First-principles data

## Cu2NaSe4V (P-42m, tetragonal)
hybrid DFT (HSE06) results
calculated band-gap energy: 1.63 eV

## MnO6Ti2Zn (R3, rhombohedral)
hybrid DFT (HSE06) results
calculated band-gap energy: 3.40 eV

## AuSbTe2 (R-3m, rhombohedral)
hybrid DFT (HSE06) results
calculated band-gap energy: 0.00 eV

## AuMoPd2 (P4/mmm, tetragonal)
DFT (r2SCAN) results
calculated band-gap energy: 0.00 eV

## Cu2O4Ra (I41/a, tetragonal)
DFT (r2SCAN) results
calculated band-gap energy: 0.93 eV

## BaCl6Te (C2/m, monoclinic)
r2SCAN+rVV10 results
calculated band-gap energy: 2.22 eV

## CaSe5Sn4 (Immm, orthorhombic)
hybrid DFT (HSE06) results
calculated band-gap energy: 0.29 eV

## Br5K2Ni (P4/mmm, tetragonal)
hybrid DFT (HSE06) results
calculated band-gap energy: 0.00 eV

## Ag4As3Ba2Bi (P-4m2, tetragonal)
r2SCAN+rVV10 results
calculated band-gap energy: 0.00 eV

## O12Tl6U (R-3, rhombohedral)
hybrid DFT (HSE06) results
calculated band-gap energy: 1.42 eV

## FeLaNi (Imma, orthorhombic)
DFT (r2SCAN) results
calculated band-gap energy: 0.00 eV

## Cs2F4Mg (I4/mmm, tetragonal)
DFT (r2SCAN) results
calculated band-gap energy: 7.31 eV

## Ag3Zn (P4/mmm)
DFT (r2SCAN) results
calculated band-gap energy: 0.00 eV

## Cu6Au2Ge (P2/m)
hybrid DFT (HSE06) results
calculated band-gap energy: 0.00 eV

## GaLaPd3 (Imma, orthorhombic)
DFT (r2SCAN) results
calculated band-gap energy: 0.00 eV

## Cr4Cu3Te8 (Imm2, orthorhombic)
hybrid DFT (HSE06) results
calculated band-gap energy: 0.00 eV